[r2SCAN] FeAl3 (P42/mnm), (111)-oriented surface, without spin polarization (remark: may be polar): surface formation energy = 1.85 J/m2
[r2SCAN] BaMgSn2 (Pnma), (011)-oriented surface: surface formation energy = 0.55 J/m2
[r2SCAN] Rh3Sn2 (P-3m1), (11-22)-oriented surface: surface formation energy = 1.35 J/m2
[r2SCAN] Zr6AuIn (Pm-3), (110) surface: surface formation energy = 1.94 J/m2
[r2SCAN] Zr3AgN (Cmcm), (001)-oriented surface: surface formation energy = 1.87 J/m2
[r2SCAN+rVV10] Na2MgBr4 (Cmmm), (010)-oriented surface: surface formation energy = 0.25 J/m2
[r2SCAN+rVV10] Zn4TeSe3 (P-43m), (100) surface: surface formation energy = 0.65 J/m2
[r2SCAN] Nb5Ru (Cmmm), (151)-oriented surface: surface formation energy = 2.61 J/m2
[r2SCAN+rVV10] Hf4Cd2N (Fd-3m), (100)-oriented surface: surface formation energy = 1.76 J/m2
[r2SCAN+U+rVV10] TiVO4 (C2221), (101)-oriented surface: surface formation energy = 0.88 J/m2
[r2SCAN] Ca3MgO4 (Cmmm), (010)-oriented surface: surface formation energy = 0.79 J/m2
[r2SCAN+rVV10] α-CuV2O6 (P-1), (011)-oriented surface: surface formation energy = 1.15 J/m2